1. A15 triniobium aluminide (Pm-3n, cubic): BLYP calculated VBM–CBM gap 0.00 eV [lab value: band gap 0 eV (a metal, no gap)]
2. CdBr2 (cadmium(II) bromide), two-dimensional crystal, two layers, turned 180°, Br over Br: HSEsol ionization potential 8.08 eV
3. AgAuTl2O4 (silver gold thallium oxide) (P-6m2, hexagonal): SevenNet-0 (machine-learned potential) VRH shear modulus G 16.17 GPa, Hill-averaged Young's modulus 45.72 GPa, elastic stiffness c11 105.0 GPa, elastic stiffness c12 60.36 GPa, elastic stiffness c13 76.91 GPa, elastic stiffness c33 210.8 GPa
4. In2MgZnSi2N6 (P1), 2 + 2 superlattice: HSE06@PBE calculated VBM–CBM gap 3.12 eV
5. MnRuO3 (R3c): DFT-PBEsol density of states N(E) averaged over approximately EF ± 0.4 eV 0.489 states/eV per atom, degree of spin polarisation around EF 64.07 %, highest spin moment of any atom 3.264 μ_B
6. ZrTi intermetallic (P-3m1, trigonal), 2 + 2 superlattice: DFT-PBEsol density of states N(E) averaged over approximately EF ± 0.4 eV 1.193 states/eV per atom
7. MoTe2 (molybdenum(IV) telluride), two-dimensional crystal, two layers, turned 180°, Te over a hollow: rev-vdW-DF2 lattice constant a 3.544 Å, mean NN distance 2.732 Å, separation of the outermost nuclei along the surface normal 10.89 Å, spacing d between monolayer centers in the bilayer 7.266 Å
8. Ge2SbScSe5, two-dimensional crystal: rev-vdW-DF2 lattice constant a 3.965 Å, mean NN distance 2.759 Å, separation of the outermost nuclei along the surface normal 13.14 Å
9. MnFeW2Si4 (manganese iron tungsten silicide) (Pmm2, orthorhombic), 1 + 1 superlattice: DFT-PBEsol density of states N(E) averaged over approximately EF ± 0.4 eV 0.660 states/eV per atom, degree of spin polarisation around EF 0.75 %, highest spin moment of any atom 1.036 μ_B
10. BaPbTi2O6 (barium lead titanium oxide) (Pmm2, orthorhombic), 1 + 1 superlattice: DFT-PBEsol density 7.092 g/cm^3, mean NN distance 2.034 Å, lattice constant a 3.932 Å, unit cell dimension b 5.629 Å, c 5.674 Å, average distance d_avg from Ba to the 12 nearest atoms 2.815 Å
11. Al2C2Cr2MoNb (P3m1, trigonal), 1 + 1 superlattice: DFT (LDA) atomic volume 12.1 Å3/atom
12. CoCuGaAs (cobalt copper gallium arsenide) (Pmn21, orthorhombic): DFT-r2SCAN density of states N(E) averaged over approximately EF ± 0.4 eV 0.405 states/eV per atom
13. Zr2GeSiO8 (Pm): DFT-r2SCAN reciprocal of the direction-averaged inverse hole effective mass 1.835 m0
14. ScTaO4 (scandium orthotantalate) (Cmmm, orthorhombic): DFT-PBE reciprocal of the direction-averaged inverse hole effective mass 2.227 m0
15. NaAgO (sodium silver oxide) (Pmmm, orthorhombic), 1 + 1 superlattice: PBEsol+D3(BJ) (remark: doubtful: it includes the strain energy of another functional's geometry) formation energy from the elements -0.71 eV per atom
16. HgS2Se2SiZn (C2, monoclinic), 1 + 1 superlattice: PET-OMAD-S (machine-learned potential) ΘD (elastic) 229.3 K
17. CaBrCl (calcium bromide chloride) (P2/m, monoclinic), 1 + 1 superlattice: TPSS calculated VBM–CBM gap 5.12 eV
18. LiS3Sb (R3c, rhombohedral): PET-OMat-S (machine-learned potential) formation energy from the elements -0.35 eV per atom
19. CdI2 (cadmium(II) iodide), two-dimensional crystal, two layers, parallel, I over Cd: DFT-PBE EA 4.02 eV
20. Ni2PtSi (Pmm2): DFT-PBE density 11.53 g/cm^3, mean NN distance 2.432 Å, lattice constant a 2.732 Å, unit cell dimension b 3.382 Å, c 5.309 Å, average distance d_avg from Pt to the 10 nearest atoms 2.637 Å
21. BaNbO6SrTi (P4/mmm, tetragonal), 2 + 2 superlattice: SevenNet-0 (machine-learned potential) VRH shear modulus G 78.84 GPa, Hill-averaged Young's modulus 202.9 GPa, elastic stiffness c11 283.4 GPa, elastic stiffness c12 98.05 GPa, elastic stiffness c13 98.69 GPa, elastic stiffness c33 272.7 GPa
22. Fe4Co intermetallic (I4/m, tetragonal): revTPSS magnetic moment per atom 2.34 μB per atom
23. GeSb2Se4, two-dimensional crystal: PET-OMat-S (machine-learned potential) (remark: doubtful: it includes the strain energy of another functional's geometry) formation energy from the elements -0.23 eV per atom
24. MnCoPt3Ni3 intermetallic (Pmm2, orthorhombic), 1 + 1 superlattice: DFT-PBEsol formation energy from the elements -0.14 eV per atom